First-principles data

| Compound | Symmetry | Method | Remark | Formation enthalpy [eV/atom] |
|---|---|---|---|---|
| AgAuTl2O4 | P-6m2 | BLYP | doubtful: it includes the strain energy of another functional's geometry | -0.39 |